Simulation summary

- amorphous In-Zn mixed oxide with a molar In-to-Zn ratio of 5:1, In atom (bonded to 6 O; 2.97 Å from the defect) at interstitial H (charge +1; as a hydroxyl; nearest metals Zn at 2.4 Å, In at 2.6 Å, In at 2.7 Å, In at 2.8 Å and Zn at 2.8 Å): HSE06 on r²SCAN geometries (remark: such values missed their lab check, which had only other elements; a learned potential made the glass; the sign means little, as η is near 1) quadrupole coupling C_Q of ¹¹⁵In 117 MHz